With r²SCAN, we obtain for Pd-site Pt (4-fold site) in Ca2MgPd3As4 (P-4m2, tetragonal) (sublattice concentration 1/12) a density of states within about 0.4 eV of the Fermi energy of 0.347 states/eV per atom.